First-principles data

Within r²SCAN+rVV10, FrICl2 [R-3m] is found to have a mh (∥ ab) of 2.4 m_0 and a hole effective mass along [001] of 1.0 m_0. Within DFT-r2SCAN, the gadolinium zirconium oxide Gd4Zr3O12 [P1] is found to have an effective mass of holes at 15° to the a-axis of 6.4 m_0, a hole effective mass at 7° from the normal to the ac plane of 8.2 m_0 and a mh* (5° from c) of 17 m_0. the silver gold fluoride AgAuF6 [P312] was studied in DFT-r2SCAN, where its mh (∥ ab) equals 3.6 m_0 and its hole effective mass along [001] equals 0.81 m_0. barium peroxide [P2_1/c] was studied in DFT-r2SCAN, where its b-axis hole effective mass equals 5.4 m_0, its effective mass of holes at 6° to the a-axis equals 8.4 m_0 and its hole eff. mass (6° from ab-plane normal) equals 10 m_0. C18H15ClN2O2S [P-1] was studied in r²SCAN+rVV10, where its mh* (2° from c) equals 2.3 m_0 and its valence-band hole effective mass at an angle of 13° to the reciprocal axis a* equals 35 m_0. Within DFT-r2SCAN, Li2HoIO6 [R-3] is found to have a mh (∥ ab) of 6.1 m_0 and a hole effective mass along [001] of 3.4 m_0. MnCm6Si2S14 [P3] was studied in DFT-r2SCAN, where its mh (∥ ab) equals 8.2 m_0 and its hole effective mass along [001] equals 29 m_0. thallium(III) arsenate [Cmcm] was studied in DFT-r2SCAN, where its hole effective mass along a equals 1.6 m_0, its hole effective mass along [001] equals 2.2 m_0 and its b-axis hole effective mass equals 2.7 m_0. C10H13Cl3S2Se [P-1] was studied in r²SCAN+rVV10, where its b-axis hole effective mass equals 8.5 m_0. orthorhombic yttrium tungstate was studied in DFT-r2SCAN, where its hole effective mass along [001] equals 7.9 m_0, its b-axis hole effective mass equals 11 m_0 and its hole effective mass along a equals 15 m_0. Within r²SCAN+U, NaNi3O6 [C2/m] is found to have an effective mass of holes at 13° to the a-axis of 7.7 m_0, a hole eff. mass (13° from ab-plane normal) of 44 m_0 and a b-axis hole effective mass of 49 m_0. the calcium aluminum phosphide Ca3AlP3 [P-1] was studied in r²SCAN+rVV10, where its hole effective mass at 4° from the normal to the ac plane equals 0.34 m_0, its mh* (9° from c) equals 1.9 m_0 and its valence-band hole effective mass at an angle of 9° to the reciprocal axis a* equals 6.5 m_0. Within r²SCAN+U+rVV10, K3WBr2Cl6 [C2/m] is found to have a b-axis hole effective mass of 2.9 m_0, a hole eff. mass (12° from ab-plane normal) of 6.3 m_0 and an effective mass of holes at 12° to the a-axis of 11 m_0. CsKSeS [P3m1] was studied in r²SCAN+rVV10, where its mh (∥ ab) equals 14 m_0 and its hole effective mass along [001] equals 1.4 m_0. Within r²SCAN+U, NiCrO4·H2O [C2/c] is found to have a b-axis hole effective mass of 1.8 m_0, an effective mass of holes at 5° to the a-axis of 2.9 m_0 and a hole eff. mass (5° from ab-plane normal) of 11 m_0. Within DFT-r2SCAN, the bismuth gallium aluminum oxide BiGa2AlO6 [C2/c] is found to have a b-axis hole effective mass of 1.1 m_0, an effective mass of holes along c* of 1.2 m_0 and a hole effective mass along a of 8.2 m_0. Within DFT-r2SCAN, the silver zinc indium sulfide AgZn3InS5 [P1] is found to have a hole effective mass mh* at 12° from [010] of 0.66 m_0, a valence-band hole effective mass at an angle of 12° to the reciprocal axis a* of 1.9 m_0 and a hole eff. mass (6° from ab-plane normal) of 3.2 m_0. the cadmium palladium neptunium oxide CdPdNpO6 [P-31c] was studied in DFT-r2SCAN, where its mh (∥ ab) equals 32 m_0. Y2VO4(AsO4) [I-4m2] was studied in DFT-r2SCAN, where its mh (∥ ab) equals 3.2 m_0 and its hole effective mass along [001] equals 6.9 m_0. Within r²SCAN+rVV10, the rubidium uranium tin sulfide Rb3USn2S6 [C2/m] is found to have a hole effective mass along a of 0.63 m_0 and a b-axis hole effective mass of 0.68 m_0. the potassium thallium lanthanum fluoride K2TlLaF8 [P2/m] was studied in DFT-r2SCAN, where its hole effective mass along a equals 3.1 m_0 and its b-axis hole effective mass equals 5.1 m_0. Within DFT-r2SCAN, KMg3Pd(AsO4)3 [C2/c] is found to have a hole effective mass along [001] of 0.59 m_0. Within r²SCAN+rVV10, KAsSeS [Cc] is found to have a b-axis hole effective mass of 1.1 m_0, a hole effective mass along [001] of 1.3 m_0 and a hole effective mass along a* of 32 m_0. Within DFT-r2SCAN, RaScAtO6 [P312] is found to have a mh (∥ ab) of 4.5 m_0 and a hole effective mass along [001] of 2.1 m_0.